Calculated properties

According to HSE06 on r2SCAN+rVV10 geometries, a free-standing (110) film of 7 cation layers cut from zinc blende (F-43m) AlN (indexed on a 4.4 × 4.4 × 4.4 Å cell, bare) (remark: not checked against measurements; the k-mesh can miss a band edge) has an ionization energy averaged over both surfaces of 6.29 eV, a mean electron affinity of the two faces of 2.45 eV and a calculated electronic band gap (counting any surface states) of 3.83 eV. At the ωB97M-V with measured sublimation enthalpies level, the reaction Ru(tmm)(CO)3(g) + 3 H2(g) → Ru(s) + C2H4(g) + 3 CO(g) + 2 CH4(g) (tmm: trimethylenemethane) (remark: this method missed its lab check) shows a ΔH_rxn(298 K) of -1.03 eV.